Simulation summary

1. Li2Cu2TiS4 (space group No. 121), 1 + 1 superlattice: r2SCAN (remark: doubtful: it includes the strain energy of another functional's geometry) formation energy per atom -1.07 eV per atom
2. ordered Cd0.5Hg0.5Se0.5Te0.5 (space group No. 25): PBEsol formation energy per atom -0.30 eV per atom
3. PbCdSeTe (space group No. 160): PET-OMAD-S (machine-learned potential) formation energy per atom -0.40 eV per atom
4. NiPdGe2 (space group No. 31), 2 + 2 superlattice: r2SCAN (remark: doubtful: it includes the strain energy of another functional's geometry) formation energy per atom -0.33 eV per atom